cubic HfW2(100)/tetragonal Ba4Sb2O(001) stack / r2SCAN+rVV10 / shortest distance across 2.89 Å / interface dipole 1.34 eV